Computed values

Within DFT (r2SCAN), SrBi$_2$O$_4$ (I4$_1$) is found to have a C16 of -6.0 GPa.

Ti2Ru3Sb2 (R3m) was studied in DFT (r2SCAN), where its C11 equals 329 GPa, its C12 equals 133 GPa, its C13 equals 126 GPa, its C33 equals 313 GPa, its C44 equals 86.3 GPa and its C14 equals 3.3 GPa.

GeRuS (Pmn2$_1$) was studied in DFT (r2SCAN), where its C44 equals 136 GPa, its C55 equals 74.5 GPa and its C66 equals 122 GPa.

Within DFT (r2SCAN), LaBS$_3$ (Pna2$_1$) is found to have a C11 of 59.2 GPa, a C12 of 47.9 GPa, a C13 of 45.7 GPa, a C22 of 96.4 GPa, a C23 of 37.1 GPa and a C33 of 93.3 GPa.